{"compound": "LaRu2P2(101) slab", "space_group": "I4/mmm, #139", "system": "3.8 Å film", "method": "DFT-LDA", "remark": "doubtful: it includes the strain energy of another functional's geometry", "surface energy [J/m2]": 1.93}